Calculated properties

| Formula | Space group | Method | Formation enthalpy [eV atom⁻¹] |
|---|---|---|---|
| C$_{20}$H$_{14}$Br$_2$ | P2$_1$/c | r²SCAN+rVV10 | -0.01 |
| Ag$_2$Ba$_6$Ga | Fmmm | r²SCAN+rVV10 | -0.22 |
| Sr2Ir5Zn12 | R-3m | DFT-r2SCAN | -0.26 |
| LiCaPO4 | P31c | DFT-r2SCAN | -2.92 |
| AgAlAu | P$\bar{6}$m2 | DFT-r2SCAN | -0.17 |
| Au$_3$Ti$_2$Zr$_3$ | P6$_3$/mcm | DFT-r2SCAN | -0.48 |
| Ag3IBr6 | P21 | r²SCAN+rVV10 | -0.23 |
| In$_2$Ir$_3$SnY$_3$ | Amm2 | DFT-r2SCAN | -0.84 |
| Hf$_2$Sn | Pnma | DFT-r2SCAN | -0.36 |
| LaPd2Zn | Pnma | DFT-r2SCAN | -0.77 |
| GaLaRh | P$\bar{6}$2m | DFT-r2SCAN | -0.85 |
| Ag$_2$CuMg$_3$ | P4/mmm | DFT-r2SCAN | -0.16 |